Simulation summary

1. clean molybdenum (110) versus OH-terminated amorphous SiO₂ (4.1 OH/nm²), initial uptake of bis(ethylbenzene)molybdenum after the inhibitor (dimethylamino)trimethylsilane (100 Pa; a full layer wherever it stays), p_precursor = 10 Pa: transition-state theory on optB88-vdW//r2SCAN+rVV10 (no better than guessing on published processes) (remark: r2SCAN+rVV10 missed its lab check on sticking probabilities; first steps on ideal surfaces, not a film's selectivity; one patch of a glass that a learned potential made; the limits are for a further step that takes 1 s or no time; the slab has a lower form; this approach missed its lab check on selectivity; uptake on Mo(110) is rough; uptake on SiO2 is rough) lower limit of the common logarithm of the Mo(110)-to-SiO₂ uptake-rate ratio at 150 °C 27.5, lower limit of the common logarithm of the Mo(110)-to-SiO₂ uptake-rate ratio at 250 °C 22.2, upper limit of the common logarithm of the uptake rate on Mo(110) divided by that on SiO₂, 150 °C 36.4, upper limit of the common logarithm of the uptake rate on Mo(110) divided by that on SiO₂, 250 °C 32.0
2. gas-phase dissociation SiMe(OMe)2 → SiMe(OMe) + OCH3: PBE0-D3(BJ)//ωB97X-D3(BJ) (remark: not checked against measurements) bond dissociation energy (BDE) at 0 K 3.29 eV
3. wurtzite AlN with 33.3% Gd on the cation sublattice, fully relaxed, one Al₃₂Gd₁₆N₄₈ SQS, uniform switching through the layered hexagonal (P6_3/mmc) structure: r2SCAN+rVV10 (remark: 4f levels left out) volume per cation site at the transition state 25.13 Å3, lattice parameter ratio c/a of the transition-state structure 1.324, calculated band gap Eg (at the transition state) 1.62 eV
4. MgO in the rock-salt structure, (001) film, -2% epitaxial strain, I4/mmm structure: DD-PBE0 on r2SCAN+rVV10 geometries (remark: not checked against measurements) calculated band gap Eg 8.39 eV
5. an isolated pair of neutral Nb and Ir atoms, lowest electronic state found, relative to the separate atoms: scalar-relativistic MP2 (remark: not checked against measurements; lacks spin-orbit coupling, which matters here) pair interaction energy at an interatomic distance of 1.1 Å 135.5 eV, pair interaction energy at an interatomic distance of 1.2 Å 79.36 eV, pair interaction energy at an interatomic distance of 1.3 Å 44.99 eV, pair interaction energy at an interatomic distance of 1.4 Å 23.47 eV
6. RuCp2 adsorbed on Si(100)-(2×1), with one NH2 and one H on each dimer, and every NH2 on the same side of the row, adsorbed as the whole molecule, 0.85 per square nanometre: rev-vdW-DF2//r2SCAN+rVV10 (remark: not checked against measurements) electronic adsorption energy ΔE_ads, exothermic negative -0.59 eV
7. hydroxylated α-Al2O3(0001), with 15.3 bridging OH per nm², reaction O-H* + SiMe3(OEt) → O-SiMe3* + EtOH (first ligand exchange), 1.37 nm² cell: RPBE//r2SCAN+rVV10 (remark: r2SCAN+rVV10 missed its lab check on barriers) activation barrier from the adsorbed state 2.03 eV, transition state energy with respect to the isolated reactants 2.33 eV, reverse barrier from an intermediate 0.03 eV, overall activation energy, largest rise from any state to a later one, with desorption included 2.33 eV
8. decomposition of surface-bound cyclo[C(C(C)(CH))CCC(CH₃)(O)CHCH] to adsorbed cyclo[C(C(C)₂)CCC(CH₃)(O)CHCH] and adsorbed H over Ru(101̄1): optB88-vdW//rev-vdW-DF2 (remark: the same calculation in rev-vdW-DF2 missed its lab check) activation barrier relative to the adsorbed reactant 1.04 eV
9. amorphous 1:3:6 indium-gallium-zinc oxide, O atom (bonded to 2 In and 2 Zn; 3.68 Å from the defect) at an O vacancy holding one H (charge -1; as H on metal; the missing O was bonded to 1 In and 2 Zn; nearest metals Zn at 1.8 Å, In at 2.1 Å, Zn at 2.8 Å, Zn at 2.8 Å and Zn at 3.0 Å): DFT (r2SCAN) (remark: such values missed their lab check; a learned potential made the glass; it may ionize in a larger cell; metals trap two of the electrons, and in HSE06 such forms are almost never as stable as charge +1) C_Q(¹⁷O) 2.41 MHz, asymmetry ηQ of the quadrupole coupling tensor 0.78
10. pristine GaN(101̄0) after adsorption of 6.1 HCl/nm², reaction HCl(g) → HCl(surface, split or whole), surface unit cell of 0.99 nm²: RPA@PBEsol//r2SCAN+rVV10 (remark: not checked against measurements) mean ΔE_rxn from zero up to this coverage -2.84 eV
11. reaction ZrI4* + SiCl3* → ZrI3* + SiCl3I* on Si-terminated ZrSi2(021) (axes c < a < b): harmonic transition-state theory on rev-vdW-DF2 (remark: this method missed its lab check on barriers; close to its periodic image, so may depend on the cell's size) log10(kf/s⁻¹) at 200 °C, per site at unit coverages 4.0, log10(kf/s⁻¹) at 300 °C, per site at unit coverages 5.3, log10(kf/s⁻¹) at 400 °C, per site at unit coverages 6.2
12. the gas-phase silylation WH2Cp2 + SiH4 → WH2(SiH3)Cp + CpH: r2SCAN-D4//ωB97X-D3(BJ) (remark: not checked against measurements; the saddle lies below the separated products; part of the path wasn't followed, so the barrier may be higher; strong spin-orbit coupling is left out) enthalpy of activation at 298 K (triplet pathway, from separated reactants) 207.6 kJ mol⁻¹
13. O-loss channel forming ReOCl₃⁻ in DEA to gaseous ReO₂Cl₃: B2GP-PLYP-D3(BJ)//ωB97X-D3(BJ) (remark: not checked against measurements) reaction threshold energy from thermochemistry at 0 K 2.36 eV
14. the gas-phase dissociative ionization e⁻ + MoO2(NEt2) → MoO2⁺ + NEt2 + 2 e⁻: ωB97M-V//ωB97X-D3(BJ) (remark: not checked against measurements) reaction threshold energy from thermochemistry at 0 K 12.45 eV
15. rock-salt Al₀.₇₅Sc₀.₂₅N doped with 2.08 at.% Y (cation basis), zero stress, one Al₃₅Sc₁₂YN₄₈ special quasirandom structure (SQS): HSE06 on r2SCAN+rVV10 geometries (remark: this method missed its lab check) calculated band gap Eg (counting any defect levels) 2.70 eV
16. amorphous-phase InGaZnO₄, Ga atom (bonded to 4 O; 3.75 Å from the defect) at an O vacancy (charge +2; the missing O was bonded to 2 In, 1 Ga and 1 Zn; nearest metals Zn at 2.5 Å, In at 2.5 Å, Ga at 2.7 Å, In at 2.8 Å and Zn at 3.1 Å): DFT (r2SCAN) (remark: not checked against measurements; a learned potential made the glass; without the cell's charged background, about 0.2 eV higher per unit of positive charge; with the core hole its sign may differ) Ga 1s BE shift (initial state only) vs. mean Ga BE of the defect-free film 0.03 eV, defect-induced initial-state shift in the Ga 1s binding energy of the same atom 0.09 eV
17. free-standing (001) slab of polar orthorhombic (Pca21) Hf₀.₅Zr₀.₅O₂ with 6 cation layers, 2 H₂O adsorbed per side and 1 H⁺ moved to the negative side from the positive side for every 26 Å², alternately stacked Hf and Zr planes, polar direction parallel to c: r2SCAN+rVV10 (remark: not checked against measurements) avg. bond length (cation layer no. 1 from the +P surface) 2.137 angstrom, avg. bond length (cation layer no. 2 from the +P surface) 2.141 angstrom, avg. bond length (cation layer no. 3 from the +P surface) 2.140 angstrom, avg. bond length (cation layer no. 4 from the +P surface) 2.139 angstrom, avg. bond length (cation layer no. 5 from the +P surface) 2.140 angstrom, avg. bond length (cation layer no. 6 from the +P surface) 2.138 angstrom
18. α-cristobalite SiO2(101) with 4.9 single silanols per nm², reaction O-Ru(C5H5)* + H2O + H2O → O-Ru(OH)* + CpH + H2O (co-reactant's ligand exchange; following O-H* + RuCp2 → O-Ru(C5H5)* + CpH; the grafted Ru is bonded to one O and one OH of the surface), 1.63 nm² cell: HSE06-D3(BJ)//r2SCAN+rVV10 (remark: not checked against measurements) pre-reaction co-adsorption energy of both molecules, negative for binding -1.57 eV, net reaction energy including product desorption, from separated reactants to separated products 2.57 eV, E_rxn at the most stable site found (separated products vs. separated reactants) 2.18 eV
19. monoclinic hafnia, Liᵢ migration, path: the lowest for long-range travel within one plane, charge +1: DFT (PBEsol) (remark: not checked against measurements) lowest principal component of the activation elastic dipole tensor, transition state minus the orientation average of the ground state (positive if the crystal expands) -5.0 eV, ΔP2 (ΔP1 ≤ ΔP2 ≤ ΔP3), principal values of the saddle-point elastic dipole minus the orientation-averaged ground-state dipole, positive = expansive 8.0 eV, highest principal value of the activation elastic dipole tensor (saddle point minus orientation-averaged ground state, positive for expansion) 9.9 eV
20. I in place of one Al atom in the top plane of the Al-terminated γ-TiAl(110) surface, indices of the four-atom cell: rev-vdW-DF2 height of the iodine atom over the uppermost atoms of the pristine surface 0.55 angstrom, shift of I from its lattice site 0.55 angstrom, shortest I–Al distance 2.99 angstrom, shortest I–Ti distance 3.05 angstrom, I Bader charge -0.69 e, max. host atom displacement 0.13 angstrom
21. fluorinated beta-Ga₂O₃(010), 11.6 F/nm², reaction Ga(Me2amd)3* → Ga vacancy + Ga(Me2amd)3(g) (Me2amd = N,N'-dimethylacetamidinate) at a top Ga atom (originally bonded to 3 F and 2 O), surface unit cell of 1.37 nm²: HSE06-D3(BJ)//r2SCAN+rVV10 (remark: not checked against measurements; a state is an ion pair, not a neutral adsorbed molecule; a state may be metastable; the surface is metastable, as it has a lower form) energy change on desorption of the etch product 5.30 eV
22. the reaction Ti(CH3)Cl3(g) + 5/2 [AlI3]2(g) + 13/2 H2(g) → Al3Ti(s) + AlCl3(g) + Al(CH3)I2(g) + 13 HI(g): ωB97M-V with measured sublimation enthalpies and rev-vdW-DF2's formation energy of the solid (remark: this method missed its lab check) enthalpy change of the reaction at 298 K 12.57 eV
23. H loss from cyclo[C(CH)CCHCHCH]* to the surface, giving cyclo[C(C)CCHCHCH]* + H*, on Al/Sc-terminated Al₃Sc(111): harmonic transition-state theory on RPBE//rev-vdW-DF2 decadic logarithm of the forward rate coefficient in s⁻¹ at 200 °C 0.2, decadic logarithm of the forward rate coefficient in s⁻¹ at 300 °C 2.5, decadic logarithm of the forward rate coefficient in s⁻¹ at 400 °C 4.1, log10(k_rev/s⁻¹) at 300 °C, per site at unit coverages 8.0
24. the gas-phase reaction SiMe(OMe)3 + HF → SiF(OMe)3 + CH4: ωB97M(2)//PBE0-D3(BJ) enthalpy of reaction at 298 K -149.8 kJ mol⁻¹
25. gas-phase reaction CH3C(CH2)NC(CH3)NC(CH3)CH3 → CH3C(CH2)NCCH3 + CH3C(CH3)N: a collision-limit estimate on ωB97M(2)//PBE0-D3(BJ) with Lindemann falloff (remark: not checked against measurements) log10 of the upper limit to the rate constant in s⁻¹ at 300 °C in 100 Pa of N₂ -10.5
26. gaseous water (H2O), O atom (bonded to 2 H), free molecule: r2SCAN+rVV10 O–H bond length 0.96 angstrom
27. BN (F-43m), C on B's site next to a vacancy of B, in its lowest form at each charge: DD-r2SCAN (remark: not checked against measurements) trace of the relaxation volume tensor for q = -2, EF at the VBM 1.3 Å3, relaxation volume at charge -2, Fermi level at the bottom of the conduction band 0.1 Å3, min. slope of formation energy vs. (001) biaxial tensile strain across orientational variants of the defect, q = -2, EF = VBM -79 meV/%, maximum dE_f/dε over defect orientations for biaxial tensile strain in the (001) plane, q = -2, EF at the VBM -40 meV/%, strain sensitivity of the defect formation energy under [110] uniaxial tensile stress, signed minimum over orientations (q = -2, Fermi level at VBM) -51 meV/%, maximum strain derivative of the defect formation energy over orientations, uniaxial tension along [110], charge state -2, Fermi level at the VBM -20 meV/%
28. gaseous MoO2ClI, name: chloroiododioxomolybdenum: ωB97M-V without VV10//ωB97X-D3(BJ) (remark: not checked against measurements) static isotropic electronic polarizability α_iso 13.8 Å3
29. beta-silicon nitride (P6₃/m), Os_Si, total spin moment of 1 μB in the -1 charge state and 0 μB in the -2 charge state, with a metastable structure in the -1 charge state: DFT (r2SCAN) (remark: one charge is never the lowest (negative U); the spin is unsure; such values missed their lab check) luminescence band width at 0 K for capture of an electron by the defect with charge -1 0.49 eV, luminescence band width at 0 K for capture of a hole by the defect with charge -2 0.45 eV
30. bare Mo(110), Cl atom (in Cl2Ti; bonded to Ti, and to Mo of the surface) of the adsorbed product of the step TiCl3* → TiCl2* + Cl* (earlier: TiCl4 dissociates at its bond to Cl), coverage 0.89 per nm²: PBEsol ΔSCF on r2SCAN+rVV10 geometries (remark: not checked against measurements; the product may have lower forms) BE(Cl 2p3/2) + Φ(adsorbate-free surface) − BE(Cl 2p3/2, Cl bonded to Ti in TiCl₄ gas) -2.29 eV
31. a free-standing (-111) film of 2 cation layers cut from monoclinic (P21/c) ZrO2, with 4 × (O replaced by 2 F) on each face per 44 Å² cell: r2SCAN+rVV10 (remark: not checked against measurements; it may have no barrier to the lower form; only metastable) surface stress component parallel to the 6.76 Å lattice vector (positive = tensile) -0.56 N/m, surface stress τ transverse to the 6.76 Å unit-cell edge (τ > 0 tensile) -3.17 N/m, absolute shear surface stress along the 6.76 Å lattice vector 0.66 N/m
32. short-circuited NbN(111)/Al₀.₇₅Y₀.₂₅N(0001)/NbN(111) capacitor with a wurtzite film and Nb-terminated electrodes, 8-cation-plane alloy slab with ordered zigzag chains of the minor cation, NbN in the NaCl structure epitaxially strained to the slab, atomically abrupt contacts, no domain walls: r2SCAN+rVV10 (remark: this method missed its lab check; the electrode is strained by up to 7.4%; an electrode reconstructed; includes any change in the interface's bonding) n-type Schottky barrier for P away from the electrode relative to P toward it -0.30 eV, electron barrier change ΔΦn upon switching, scaled to the thick-film limit (polarization away from the electrode minus toward it) -0.30 eV, effective screening length λ_eff -0.012 angstrom